First-principles data

Formula	Symmetry	Case	Theory	Result
Al$_{3}$Pt$_{5}$(2 2 1)	Cmmm	-	DFT-r2SCAN	WF 5.1 eV
As$_{2}$BaBe$_{2}$	I4/mmm	-	r²SCAN+rVV10	modulus of rigidity (G) 44 GPa; tensile modulus 108 GPa
O$_{4}$Ti$_{2}$Zn	P4$_{1}$2$_{1}$2	-	DFT-r2SCAN	largest local moment 0.63 μB; saturation magnetic polarisation J$_{s}$ 0.00 T; min(E$_{non}$-FM) − E$_{FM}$ -12 meV per magnetic atom
layered lithium cobaltate	R$\bar{3}$m	-	DD-r²SCANH	DD-r²SCANH direct–fundamental gap difference E$_{g}$,dir − E$_{g}$ 0.08 eV
ZrAs2O5	C2/c	-	DFT-r2SCAN	calculated E$_{g}$^dir 3.59 eV; calculated band gap including spin-orbit coupling 3.59 eV
Nb$_{4}$Si$_{3}$W	I4/mcm	-	DFT-r2SCAN	enthalpy of formation -0.6 eV atom⁻¹
ilmenite-type calcium metaplumbate(2$\bar{1}$$\bar{1}$6)	-	-	DFT-r2SCAN	surface energy σ 1.1 J/m²
anti-Ruddlesden–Popper As$_{2}$Ca$_{4}$O	-	-	derived from r²SCAN, and from the RPA on the lowest face (on RPBE's orbitals, with r²SCAN's relaxation)	Griffith fracture toughness (RPA) 0.4 MPa √m
SnSi9	P21	(10-1) surface	DFT-r2SCAN	surface energy σ 1.3 J/m²
Bi$_{12}$GaIn$_{19}$O$_{48}$	C2	spin polarisation off	r²SCANh	calculated E$_{g}$^dir 3.83 eV; ρ 7.86 g/cm3
In$_{4}$Lu$_{15}$N$_{20}$Zr	R3m	-	DFT-r2SCAN	modulus of rigidity (G) 130 GPa; tensile modulus 318 GPa
B$_{6}$V$_{5}$(1 1 2)	I4$_{1}$/amd	-	DFT-r2SCAN	surface energy σ 3.4 J/m²